Relaxed structures from a DFT study of these cases:
- an O vacancy with added 2 F near the interface of amorphous La2O3 on amorphous HfO2
- an O vacancy near the interface of amorphous La2O3 on amorphous HfO2

They can include metastable forms and reference structures, such as a clean host or a free molecule. Learned potentials proposed many of the starting structures, and made any amorphous part.

A periodic cell (F2Hf40La36O133, charge +2), relaxed in r2SCAN:
211
Lattice="11 0 0 0 11 0 0 0 24.8596" pbc="T T T"
La 1.958 9.267 0.054
O 4.397 6.174 0.293
Hf 9.603 7.157 0.28
O 8.223 2.168 0.355
La 1.143 4.813 0.443
O 0.53 7.469 0.727
La 7.571 10.574 0.929
La 4.433 1.991 1.035
O 0.783 10.951 0.966
La 7.569 4.358 1.375
O 8.896 8.571 1.446
O 0.154 3.071 1.6
O 5.929 8.584 1.552
O 9.47 5.682 1.687
O 2.844 8.604 2.026
O 5.913 0.617 2.323
O 3.881 3.608 2.526
La 3.98 5.918 2.802
O 1.428 5.624 2.942
O 6.343 5.693 2.952
La 0.712 0.74 3.101
La 0.696 7.863 3.131
La 4.555 9.713 3.242
La 7.702 7.654 3.324
O 9.396 0.211 3.413
O 8.067 3.418 3.462
La 10.494 4.204 3.575
O 3.133 0.562 3.852
La 7.479 1.198 4.093
O 9.754 7.608 4.413
O 0.887 9.829 4.431
O 6.755 9.487 4.478
O 0.825 2.641 4.608
La 3.383 2.759 4.688
O 4.123 5.032 5.013
O 3.937 8.177 4.994
La 6.595 4.547 5.123
O 7.282 6.658 5.598
La 9.74 9.926 5.614
O 5.724 2.394 5.666
O 9.518 4.16 5.961
La 2.596 10.384 6.091
O 8.506 0.854 6.243
La 2.786 6.466 6.512
La 5.944 8.345 6.496
O 0.667 7.446 6.616
La 9.478 6.536 6.667
O 2.567 1.736 6.756
La 0.255 2.343 6.992
O 8.498 4.203 7.047
O 5.065 10.454 7.091
O 0.445 10.695 7.095
O 8.53 8.69 7.38
La 6.626 1.079 7.511
O 1.499 4.376 7.721
O 3.12 8.498 7.832
O 4.387 5.434 8.029
La 3.53 3.288 8.298
La 0.73 8.768 8.536
O 9.563 6.426 9.073
O 5.876 7.966 9.062
O 0.339 2.029 9.333
F 7.532 2.5 9.307
La 4.417 9.912 9.348
O 4.509 1.349 9.466
O 7.197 10.845 9.581
La 7.947 4.856 9.694
La 8.057 8.616 9.675
La 0.601 5.014 10.017
La 4.131 6.561 9.999
O 2.149 10.226 9.974
O 1.816 7.059 10.068
La 9.523 0.816 10.25
O 10.218 9.592 10.27
O 2.775 3.832 10.457
La 2.008 1.309 10.803
O 9.591 3.88 10.766
La 6.055 1.689 11.229
O 6.059 4.04 11.311
O 7.655 6.263 11.603
O 3.973 8.569 11.566
La 1.374 8.808 11.766
O 8.31 1.381 12.17
O 0.06 1.15 12.265
O 3.847 1.581 12.358
O 4.484 5.896 12.386
O 10.827 7.09 12.377
O 7.764 9.693 12.373
O 1.02 4.667 12.502
La 3.204 3.869 12.828
La 9.95 3.186 12.938
Hf 6.42 5.3 12.877
La 8.719 7.795 13.103
O 2.077 10.707 13.226
Hf 4.253 7.736 13.343
F 7.425 3.446 13.506
O 2.252 7.522 13.62
Hf 8.088 0.116 13.682
O 6.062 0.897 13.654
O 6.25 7.301 13.706
Hf 0.765 6.197 13.876
Hf 3.891 0.385 14.035
Hf 0.473 0.486 14.249
O 9.919 9.883 14.186
O 4.438 9.458 14.432
O 5.318 4.36 14.487
O 9.604 1.467 14.609
O 1.25 2.323 14.597
O 7.888 5.851 14.747
O 10.604 4.593 14.754
O 2.412 5.042 14.903
O 10.301 7.254 15.048
O 4.148 2.061 15.066
Hf 6.248 2.485 15.068
O 4.468 7.055 15.489
O 7.64 9.018 15.452
O 7.485 0.838 15.728
Hf 6.589 7.167 15.772
O 2.65 10.889 15.87
Hf 1.126 3.731 16.015
O 8.041 3.4 16.095
Hf 4.125 4.929 16.121
Hf 9.339 5.418 16.141
Hf 9.694 8.923 16.101
O 10.973 0.022 16.276
O 5.084 0.059 16.428
Hf 3.934 9.103 16.409
Hf 9.286 1.449 16.749
O 5.455 2.998 16.907
O 2.919 3.454 16.891
O 0.371 5.672 16.893
O 8.592 7.173 17.01
Hf 6.8 10.3 17.044
Hf 3.736 1.545 17.196
O 10.67 2.93 17.174
O 5.927 5.58 17.213
O 2.217 8.375 17.185
O 5.737 8.483 17.221
O 8.798 10.433 17.45
O 3.322 6.04 17.63
Hf 1.435 10.335 17.588
O 10.836 8.9 17.77
Hf 7.095 3.715 17.921
O 1.832 1.39 18.043
O 8.77 4.89 18.079
O 7.857 1.849 18.227
O 3.484 10.333 18.237
Hf 1.396 6.619 18.302
O 1.399 4.507 19.002
Hf 4.801 6.256 18.977
O 6.226 10.345 18.983
O 10.075 1.062 19.054
O 4.585 1.7 19.143
Hf 0.553 2.636 19.184
Hf 8.864 6.516 19.227
O 8.451 8.5 19.213
Hf 9.823 10.016 19.335
O 6.815 6.503 19.649
O 0.9 10.35 19.579
O 10.836 6.946 19.665
O 4.424 4.554 19.839
O 7.014 3.447 19.909
Hf 4.443 10.8 19.95
O 2.693 6.645 20.076
O 4.75 7.963 20.062
Hf 6.657 8.632 20.137
O 9.925 3.282 20.333
Hf 8.411 1.865 20.352
Hf 5.218 2.845 20.804
Hf 2.401 4.683 20.826
O 8.465 10.771 20.782
O 1.686 2.606 20.861
O 3.12 9.659 21.139
O 10.319 9.123 21.235
O 9.033 5.859 21.283
O 5.717 9.962 21.398
O 0.615 5.199 21.507
Hf 1.192 9.959 21.489
O 6.672 1.666 21.635
O 4.094 1.064 21.654
Hf 3.584 7.664 21.831
O 7.532 7.961 21.79
Hf 10.803 7.025 21.931
O 3.687 3.504 22.045
Hf 10.095 4.034 22.303
O 6.079 4.244 22.305
O 9.055 2.19 22.426
O 1.513 8.132 22.424
Hf 7.319 5.951 22.478
Hf 8.527 9.592 22.541
O 2.96 5.863 22.569
O 1.07 0.423 22.744
O 5.348 6.702 22.674
Hf 2.421 2.044 22.853
Hf 4.979 10.731 23.112
O 9.648 8.081 23.322
O 0.607 3.118 23.398
O 8.355 4.4 23.432
Hf 7.235 2.569 23.457
Hf 4.453 4.794 23.605
O 4.092 8.846 23.636
O 10.574 5.752 23.66
O 6.687 9.456 23.827
O 9.093 10.708 24.007
O 3.357 0.608 24.133
O 6.048 0.988 24.204
O 3.023 3.448 24.422
O 7.398 6.647 24.432
La 10.443 1.459 24.637
Hf 5.658 7.763 24.632
O 5.805 3.627 24.75

A periodic cell (F2Hf40La36O133, charge +2), relaxed in r2SCAN:
211
Lattice="11 0 0 0 11 0 0 0 24.8596" pbc="T T T"
La 1.983 9.256 0.035
O 4.434 6.171 0.296
Hf 9.617 7.129 0.255
O 8.249 2.184 0.358
La 1.162 4.805 0.451
O 0.561 7.432 0.66
O 0.769 10.907 0.935
La 7.632 10.557 0.959
La 4.428 1.982 1.087
La 7.566 4.371 1.378
O 8.986 8.542 1.476
O 0.196 3.045 1.599
O 5.975 8.574 1.552
O 9.501 5.662 1.671
O 2.899 8.539 1.99
O 5.961 0.605 2.289
O 3.955 3.686 2.504
La 3.985 6.002 2.797
O 1.448 5.633 2.909
O 6.355 5.729 2.95
La 0.72 0.763 3.043
La 0.652 7.864 3.03
La 4.574 9.733 3.175
O 9.387 0.208 3.325
La 7.742 7.636 3.322
O 8.091 3.471 3.469
O 3.174 0.68 3.601
La 10.509 4.21 3.59
La 7.487 1.241 4.051
O 0.936 9.796 4.316
O 9.808 7.548 4.448
O 6.846 9.524 4.418
O 0.838 2.628 4.587
La 3.353 2.843 4.637
O 4.041 8.225 4.95
O 4.091 5.084 5.042
La 6.559 4.588 5.109
O 5.722 2.428 5.54
La 9.736 9.927 5.505
O 7.284 6.701 5.601
O 9.618 4.109 5.975
La 2.651 10.508 5.966
O 8.519 0.848 6.169
La 6.011 8.486 6.424
La 2.827 6.609 6.54
O 2.631 1.792 6.73
La 9.436 6.466 6.717
O 8.476 4.095 6.937
O 0.635 7.229 6.898
O 0.491 10.704 6.885
La 0.252 2.305 7.026
O 5.144 10.595 7.044
O 8.649 8.715 7.398
La 6.686 1.244 7.456
O 2.977 8.807 7.621
O 1.466 4.22 7.889
O 4.248 5.621 8.091
La 3.636 3.348 8.282
La 0.684 8.951 8.456
F 6.34 3.228 8.897
O 5.835 8.148 8.926
O 9.278 6.383 9.138
O 0.189 1.508 9.226
La 4.31 9.99 9.236
O 4.233 1.321 9.539
O 7.217 0.317 9.595
La 8.045 8.412 9.638
La 8.025 4.695 10.003
La 0.769 5.161 9.976
O 2.103 10.23 10.002
La 4.375 6.627 10.117
O 2.006 7.165 10.058
O 10.199 9.336 10.341
La 9.467 0.566 10.414
O 2.808 3.82 10.456
O 9.92 3.716 10.567
La 1.969 1.375 10.682
La 5.933 1.673 11.217
O 7.204 6.556 11.346
O 4.07 8.649 11.607
O 5.958 3.947 11.657
La 1.393 8.81 11.727
O 8.236 1.664 12.24
O 0.034 0.952 12.268
O 7.933 9.881 12.257
O 3.764 1.517 12.371
O 10.809 7.077 12.372
O 1.134 4.728 12.489
O 4.472 5.967 12.516
F 8.349 4.643 12.64
La 3.341 3.857 12.828
La 10.178 3.172 12.851
Hf 6.446 5.405 12.988
La 8.725 7.902 13.04
Hf 4.266 7.822 13.383
O 2.071 10.596 13.36
Hf 8.124 0.278 13.655
O 6.039 0.926 13.681
O 2.263 7.577 13.656
O 6.283 7.411 13.758
Hf 0.808 6.215 13.855
Hf 3.824 0.393 14.062
Hf 0.447 0.432 14.243
O 9.884 9.896 14.204
O 1.242 2.299 14.531
O 5.49 4.255 14.524
O 9.651 1.523 14.596
O 4.505 9.517 14.554
O 10.616 4.623 14.714
O 7.839 5.891 14.837
O 2.47 5.018 14.894
O 10.28 7.277 15.036
O 4.021 2.114 15.069
Hf 6.127 2.253 15.309
O 4.481 7.053 15.516
O 7.649 9.021 15.507
O 7.604 0.738 15.673
Hf 6.594 7.224 15.821
Hf 1.122 3.722 15.939
O 7.92 3.277 16.047
O 2.755 10.882 15.975
Hf 4.162 4.888 16.137
Hf 9.393 5.525 16.1
Hf 9.687 8.956 16.121
O 10.996 0.005 16.28
O 5.31 0.524 16.501
Hf 3.875 9.018 16.455
Hf 9.3 1.464 16.747
O 2.842 3.474 16.936
O 0.411 5.669 16.864
O 5.326 3.152 17.017
O 8.65 7.224 17.056
Hf 6.815 10.35 17.079
O 10.698 2.927 17.154
O 5.957 5.634 17.248
O 2.17 8.326 17.19
O 5.711 8.57 17.236
Hf 3.68 1.608 17.263
O 8.794 10.442 17.487
O 3.361 6.021 17.638
Hf 1.439 10.327 17.622
O 10.828 8.943 17.799
Hf 7.103 3.758 17.898
O 8.784 4.906 18.004
O 1.81 1.355 18.101
O 7.833 1.848 18.194
O 3.548 10.278 18.227
Hf 1.418 6.552 18.327
O 1.403 4.52 19.03
Hf 4.82 6.235 19.007
O 6.253 10.361 19.022
O 10.068 1.079 19.054
O 4.54 1.694 19.189
Hf 0.548 2.654 19.192
Hf 8.88 6.518 19.212
O 8.469 8.497 19.253
Hf 9.831 10.025 19.358
O 0.911 10.363 19.603
O 6.837 6.491 19.675
O 10.848 6.935 19.653
O 7.01 3.442 19.882
O 4.422 4.544 19.869
Hf 4.456 10.784 19.97
O 2.718 6.633 20.093
O 4.768 7.957 20.069
Hf 6.671 8.628 20.162
Hf 8.409 1.871 20.349
O 9.915 3.303 20.317
Hf 5.226 2.839 20.816
O 8.477 10.781 20.8
O 1.683 2.61 20.868
Hf 2.415 4.673 20.861
O 3.127 9.64 21.132
O 10.334 9.121 21.24
O 9.046 5.864 21.276
O 5.725 9.956 21.42
O 0.623 5.203 21.509
Hf 1.206 9.951 21.503
O 6.684 1.666 21.634
O 4.101 1.048 21.684
Hf 3.598 7.653 21.842
O 7.539 7.96 21.812
Hf 10.807 7.023 21.93
O 3.699 3.487 22.065
Hf 10.107 4.034 22.302
O 6.088 4.239 22.303
O 9.068 2.19 22.412
O 1.527 8.121 22.43
Hf 7.33 5.942 22.466
O 2.972 5.851 22.589
Hf 8.536 9.596 22.551
O 5.362 6.694 22.676
O 1.09 0.415 22.756
Hf 2.441 2.03 22.873
Hf 5.001 10.735 23.139
O 9.664 8.089 23.322
O 0.624 3.118 23.394
O 8.364 4.398 23.422
Hf 7.247 2.563 23.469
Hf 4.473 4.779 23.625
O 10.57 5.742 23.646
O 4.116 8.841 23.638
O 6.714 9.457 23.841
O 9.107 10.716 24.009
O 3.37 0.593 24.161
O 6.069 0.99 24.219
O 3.04 3.432 24.437
O 7.425 6.644 24.427
La 10.458 1.462 24.629
Hf 5.686 7.761 24.627
O 5.825 3.619 24.751

A periodic cell (F2Hf40La36O133, charge +1, net moment 1 μB), relaxed in r2SCAN:
211
Lattice="11 0 0 0 11 0 0 0 24.8596" pbc="T T T"
La 1.946 9.24 0.057
O 4.394 6.18 0.294
Hf 9.597 7.137 0.288
O 8.235 2.168 0.359
La 1.145 4.802 0.456
O 0.521 7.453 0.753
La 7.577 10.587 0.919
O 0.682 10.867 0.916
La 4.377 1.939 1.126
La 7.514 4.359 1.435
O 8.872 8.566 1.415
O 0.219 3.011 1.558
O 5.882 8.615 1.557
O 9.467 5.64 1.664
O 2.848 8.588 2.029
O 5.997 0.628 2.322
O 4.032 3.7 2.502
La 4.008 5.984 2.811
O 1.456 5.635 2.944
O 6.356 5.757 2.949
La 0.728 0.743 3.029
La 0.724 7.869 3.163
La 4.523 9.77 3.225
O 3.212 0.809 3.251
La 7.692 7.711 3.332
O 9.419 0.18 3.482
O 8.057 3.438 3.518
La 10.51 4.198 3.585
La 7.495 1.196 4.119
O 9.765 7.688 4.409
O 1.027 9.885 4.439
O 0.909 2.595 4.546
O 6.704 9.543 4.481
La 3.402 2.769 4.603
O 4.089 5.031 5.03
O 3.921 8.212 4.995
La 6.572 4.569 5.191
O 7.261 6.742 5.517
O 5.709 2.356 5.631
La 9.784 9.921 5.646
O 9.885 4.242 5.861
La 2.593 10.333 6.199
O 8.509 0.851 6.302
La 2.761 6.46 6.507
La 5.947 8.374 6.482
O 0.642 7.436 6.607
O 2.603 1.737 6.705
La 9.426 6.459 6.65
La 0.289 2.433 6.911
O 5.056 10.477 7.115
O 0.475 10.618 7.151
O 7.895 4.493 7.281
O 8.517 8.702 7.405
La 6.618 1.116 7.519
O 1.559 4.379 7.704
O 3.069 8.538 7.823
O 4.365 5.463 8.02
La 3.561 3.296 8.25
La 0.662 8.68 8.567
O 9.639 6.385 9.064
O 5.845 7.964 9.066
O 0.358 2.064 9.296
F 7.605 2.42 9.382
La 4.42 9.906 9.366
O 4.462 1.355 9.488
O 7.085 10.816 9.605
La 7.933 4.83 9.673
La 8.02 8.634 9.673
La 0.597 4.988 9.998
La 4.125 6.537 10.009
O 2.128 10.216 9.993
O 1.825 7.043 10.076
La 9.559 0.847 10.224
O 10.174 9.602 10.286
O 2.808 3.851 10.441
La 2.035 1.324 10.746
O 9.614 3.846 10.768
La 6.054 1.656 11.233
O 6.046 4.017 11.329
O 7.64 6.272 11.613
O 3.974 8.567 11.579
La 1.385 8.818 11.772
O 0.082 1.162 12.248
O 8.323 1.355 12.161
O 3.832 1.566 12.366
O 4.488 5.893 12.399
O 10.833 7.096 12.381
O 7.718 9.676 12.401
O 1.029 4.666 12.498
La 3.212 3.863 12.81
La 9.951 3.188 12.928
Hf 6.424 5.29 12.876
La 8.716 7.79 13.096
O 2.072 10.682 13.256
Hf 4.258 7.733 13.352
F 7.434 3.437 13.51
O 2.258 7.518 13.627
Hf 8.085 0.109 13.681
O 6.061 0.899 13.658
O 6.252 7.293 13.723
Hf 0.771 6.194 13.871
Hf 3.884 0.38 14.044
Hf 0.464 0.489 14.233
O 9.912 9.885 14.176
O 4.445 9.457 14.443
O 5.327 4.353 14.495
O 9.605 1.471 14.606
O 1.26 2.313 14.6
O 10.611 4.591 14.752
O 7.898 5.846 14.752
O 2.421 5.035 14.901
O 10.309 7.254 15.049
O 4.154 2.054 15.076
Hf 6.252 2.48 15.072
O 4.471 7.054 15.5
O 7.645 9.011 15.464
O 7.49 0.832 15.729
Hf 6.595 7.159 15.779
O 2.67 10.887 15.889
Hf 1.134 3.725 16.01
O 8.048 3.394 16.099
Hf 4.129 4.924 16.122
Hf 9.35 5.415 16.143
Hf 9.7 8.922 16.096
O 10.981 0.015 16.264
O 5.096 0.056 16.445
Hf 3.943 9.1 16.421
Hf 9.291 1.449 16.746
O 5.462 2.992 16.914
O 2.923 3.449 16.895
O 0.379 5.667 16.892
O 8.603 7.167 17.013
Hf 6.81 10.294 17.052
Hf 3.743 1.539 17.205
O 10.678 2.927 17.171
O 5.931 5.572 17.214
O 2.224 8.373 17.191
O 5.746 8.477 17.232
O 8.808 10.437 17.45
O 3.327 6.034 17.632
Hf 1.439 10.331 17.588
O 10.838 8.902 17.766
Hf 7.102 3.71 17.926
O 1.836 1.385 18.047
O 8.777 4.888 18.081
O 7.868 1.847 18.229
O 3.489 10.328 18.249
Hf 1.401 6.607 18.308
O 1.404 4.509 19.003
Hf 4.802 6.25 18.983
O 6.23 10.346 18.988
O 10.086 1.059 19.061
O 4.589 1.699 19.151
Hf 0.56 2.637 19.187
Hf 8.866 6.517 19.228
O 8.451 8.501 19.209
Hf 9.827 10.014 19.336
O 6.815 6.501 19.638
O 0.905 10.337 19.579
O 10.838 6.948 19.658
O 4.426 4.549 19.845
O 7.019 3.442 19.914
Hf 4.448 10.8 19.96
O 2.699 6.64 20.078
O 4.752 7.957 20.068
Hf 6.655 8.628 20.137
O 9.931 3.284 20.328
Hf 8.416 1.864 20.368
Hf 5.224 2.845 20.819
Hf 2.405 4.68 20.838
O 8.467 10.768 20.778
O 1.699 2.607 20.854
O 3.125 9.657 21.146
O 10.32 9.119 21.235
O 9.033 5.862 21.28
O 5.722 9.961 21.403
O 0.614 5.205 21.497
Hf 1.197 9.953 21.489
O 6.678 1.667 21.648
O 4.099 1.065 21.661
Hf 3.591 7.655 21.844
O 7.529 7.95 21.782
Hf 10.8 7.026 21.937
O 3.689 3.5 22.057
Hf 10.096 4.04 22.3
O 6.073 4.247 22.303
O 9.059 2.197 22.421
O 1.514 8.127 22.429
Hf 7.314 5.946 22.485
Hf 8.522 9.582 22.537
O 2.963 5.856 22.574
O 1.063 0.433 22.72
O 5.348 6.703 22.68
Hf 2.429 2.041 22.862
Hf 4.974 10.73 23.122
O 9.647 8.081 23.329
O 0.62 3.126 23.378
O 8.356 4.401 23.424
Hf 7.229 2.569 23.486
Hf 4.457 4.774 23.634
O 4.09 8.84 23.636
O 10.579 5.754 23.653
O 6.683 9.449 23.824
O 9.066 10.734 23.971
O 3.335 0.589 24.13
O 6.032 0.984 24.22
O 3.028 3.434 24.438
O 7.39 6.644 24.434
La 10.445 1.459 24.602
Hf 5.658 7.767 24.638
O 5.816 3.623 24.748

A periodic cell (F2Hf40La36O133, charge +3, net moment 1 μB), relaxed in HSE06:
211
Lattice="11 0 0 0 11 0 0 0 24.8596" pbc="T T T"
La 1.977 9.293 0.05
La 1.143 4.842 0.322
O 4.393 6.197 0.283
Hf 9.602 7.182 0.254
O 8.242 2.218 0.378
O 0.529 7.515 0.686
La 7.567 10.575 0.908
La 4.476 2.015 1.01
O 0.794 10.969 0.955
La 7.6 4.401 1.365
O 5.948 8.619 1.522
O 8.907 8.574 1.46
O 0.205 3.086 1.563
O 9.501 5.693 1.649
O 2.829 8.605 2.024
O 5.945 0.64 2.311
O 3.952 3.596 2.547
La 3.906 5.891 2.72
O 1.423 5.651 2.865
O 6.294 5.725 2.907
La 0.762 0.723 3.083
La 0.649 7.885 3.062
La 4.586 9.719 3.197
La 7.692 7.666 3.299
O 9.445 0.267 3.412
O 8.156 3.568 3.537
La 10.622 4.18 3.458
O 3.148 0.537 3.834
La 7.534 1.324 4.015
O 9.727 7.683 4.427
O 6.72 9.426 4.441
O 0.887 9.807 4.389
O 0.899 2.635 4.607
La 3.421 2.71 4.672
La 6.41 4.623 5.002
O 4.048 5.068 4.98
O 3.935 8.297 5.032
O 5.788 2.41 5.523
La 9.743 9.992 5.541
O 7.253 6.627 5.593
La 2.655 10.306 6.021
O 8.467 0.872 6.136
O 9.711 4.044 6.284
La 5.903 8.368 6.455
La 2.739 6.395 6.568
La 9.382 6.639 6.641
O 0.602 7.303 6.71
O 2.753 1.705 6.775
O 8.627 4.069 7.022
O 0.504 10.692 7.05
La 0.522 2.193 7.059
O 5.094 10.454 7.119
O 8.517 8.768 7.313
La 6.65 1.09 7.431
O 1.633 4.301 7.749
O 3.039 8.545 7.785
O 4.334 5.51 8.043
La 3.717 3.274 8.372
La 0.73 8.771 8.514
F 6.359 3.139 8.73
O 9.193 6.511 8.991
O 5.859 8.052 9.085
La 4.31 9.883 9.312
O 0.48 2.052 9.384
O 7.426 0.279 9.541
O 4.335 1.224 9.644
La 8.072 8.628 9.586
La 7.86 4.829 9.816
La 0.699 4.834 9.976
La 4.095 6.564 10.04
O 1.785 6.988 10.025
O 2.083 10.176 10.005
O 10.209 9.522 10.235
La 9.639 0.772 10.328
O 2.85 3.883 10.465
O 9.56 3.733 10.654
La 2.098 1.251 10.876
La 6.055 1.682 11.23
O 6.102 3.997 11.424
O 3.928 8.531 11.565
O 7.705 6.201 11.69
La 1.369 8.753 11.767
O 8.316 1.413 12.172
O 0.06 1.137 12.294
O 7.801 9.723 12.332
O 3.868 1.635 12.421
O 4.508 5.891 12.397
O 10.801 7.101 12.401
O 1.003 4.645 12.474
La 9.95 3.169 12.923
La 3.22 3.89 12.852
Hf 6.435 5.296 12.965
La 8.704 7.816 13.114
O 2.088 10.717 13.207
Hf 4.243 7.723 13.357
O 6.071 0.9 13.645
F 7.463 3.454 13.584
O 2.241 7.483 13.606
Hf 8.098 0.136 13.67
O 6.248 7.314 13.721
Hf 0.74 6.178 13.867
Hf 3.891 0.386 14.06
O 9.909 9.884 14.198
Hf 0.479 0.481 14.262
O 4.414 9.448 14.434
O 5.303 4.345 14.512
O 9.611 1.472 14.604
O 1.253 2.317 14.593
O 10.586 4.582 14.743
O 7.861 5.853 14.78
O 2.403 5.029 14.9
O 4.157 2.05 15.099
Hf 6.249 2.474 15.088
O 10.279 7.245 15.053
O 4.462 7.048 15.49
O 7.636 9.016 15.464
O 7.485 0.831 15.724
Hf 6.579 7.178 15.792
O 2.632 10.883 15.863
Hf 1.121 3.722 16.004
O 8.04 3.373 16.12
Hf 4.116 4.929 16.139
Hf 9.349 5.441 16.143
Hf 9.686 8.934 16.11
O 10.964 0.026 16.28
O 5.073 0.05 16.415
Hf 3.918 9.11 16.416
Hf 9.278 1.46 16.753
O 5.453 3.003 16.923
O 2.908 3.455 16.893
O 0.374 5.667 16.885
O 8.594 7.186 17.024
Hf 6.793 10.302 17.04
Hf 3.737 1.55 17.206
O 10.676 2.93 17.18
O 5.914 5.583 17.23
O 2.21 8.386 17.206
O 5.723 8.492 17.219
O 8.789 10.44 17.449
O 3.322 6.047 17.642
Hf 1.428 10.348 17.595
O 10.826 8.925 17.776
Hf 7.098 3.716 17.923
O 1.831 1.398 18.047
O 8.761 4.908 18.07
O 7.855 1.85 18.24
O 3.479 10.357 18.227
Hf 1.399 6.605 18.306
O 1.398 4.516 19.012
Hf 4.8 6.26 18.989
O 6.211 10.341 18.978
O 10.069 1.075 19.056
O 4.586 1.705 19.153
Hf 0.552 2.64 19.183
Hf 8.856 6.535 19.217
O 8.445 8.514 19.226
Hf 9.817 10.029 19.331
O 0.89 10.372 19.583
O 6.813 6.52 19.658
O 10.831 6.956 19.659
O 7.011 3.451 19.912
O 4.42 4.562 19.853
Hf 4.436 10.809 19.948
O 2.693 6.65 20.082
O 4.749 7.963 20.075
Hf 6.65 8.644 20.142
O 9.924 3.284 20.334
Hf 8.408 1.873 20.353
Hf 5.223 2.855 20.807
Hf 2.402 4.688 20.829
O 8.464 10.785 20.785
O 1.687 2.623 20.868
O 3.112 9.665 21.124
O 10.322 9.146 21.234
O 9.037 5.875 21.278
O 5.708 9.98 21.393
O 0.616 5.214 21.51
Hf 1.193 9.979 21.486
O 4.092 1.074 21.657
O 6.675 1.686 21.65
Hf 3.572 7.679 21.828
O 7.529 7.981 21.796
Hf 10.803 7.042 21.907
O 3.694 3.515 22.051
Hf 10.092 4.048 22.286
O 6.085 4.257 22.309
O 9.059 2.208 22.435
O 1.512 8.153 22.417
Hf 7.323 5.968 22.468
Hf 8.535 9.609 22.534
O 2.96 5.873 22.576
O 5.349 6.711 22.68
O 1.088 0.436 22.756
Hf 2.432 2.054 22.852
Hf 4.996 10.758 23.109
O 9.649 8.093 23.302
O 0.605 3.135 23.4
O 8.36 4.425 23.422
Hf 7.249 2.597 23.463
Hf 4.464 4.812 23.593
O 10.572 5.77 23.646
O 4.097 8.872 23.628
O 6.689 9.481 23.821
O 9.09 10.727 24.007
O 3.385 0.635 24.142
O 6.07 1.01 24.211
O 3.034 3.473 24.424
O 7.402 6.662 24.429
La 10.449 1.466 24.625
Hf 5.661 7.78 24.61
O 5.827 3.661 24.761
